DFT results

AlBiS2 (No. 13) was studied in DFT (LDA), where its near-Fermi-level density of states (DOS, window half-width ≈ 0.2 eV) equals 0.125 states/eV per atom.

Within DFT-HSE06, Ta3TiMo2Pt2 (No. 107) is found to have a near-Fermi-level density of states (DOS, window half-width ≈ 0.2 eV) of 0.570 states/eV per atom.